[PBEsol] Sc3Se2S2 [C2/m, #12], biaxial ε_∥ = +2%, (001) plane (remark: without LO-TO splitting): top zone-centre optical mode = 305 cm⁻¹
[GAM] Mo2Ru [Cmme, #67], in the Mo2Ag lattice: calculated band gap E_g = 0.00 eV
[PET-OMAD-S (machine-learned potential)] Pb3S2BrCl [Cm, #8]: bulk modulus B_0 = 22 GPa
[r2SCAN] Mg3TlN [Pm-3m, #221] (remark: without LO-TO splitting): top zone-centre optical mode = 439 cm⁻¹
[rVV10] HgCN2 [P21/c, #14], under uniaxial strain of -1.2% in the [001] direction (remark: without LO-TO splitting): top zone-centre optical mode = 2026 cm⁻¹
[LDA] HfPtPd2 [P4/mmm, #123]: ΔH_f = -1.02 eV atom⁻¹
[sX-LDA] orthorhombic GeSe: calculated band gap E_g = 1.12 eV [measured: band gap = 1.16 eV (orthorhombic)]
[HSE06] ScIn2Al [P4/mmm, #123] (remark: doubtful): mean carrier speed at the Fermi energy = 5.644 10⁵ m/s